Computed values

[r²SCAN] amorphous InGaZnO4, Ga atom (bonded to 5 O; 3.30 Å from the defect) at interstitial H (charge -1; as H on metal; nearest metals Zn at 1.7 Å, In at 1.9 Å, Zn at 2.7 Å, In at 2.9 Å and Ga at 3.3 Å) (remark: not checked against measurements; a learned potential made the glass; usually not the lowest form at this charge; includes a lasting rearrangement of the glass; without the cell's charged background, about 0.2 eV higher per unit of positive charge; with the core hole its sign may differ): initial-state Ga 1s core-level binding energy shift relative to the Ga average in the defect-free film = -0.34 eV, initial-state Ga 1s core-level binding energy shift relative to the same atom in the defect-free structure = -0.09 eV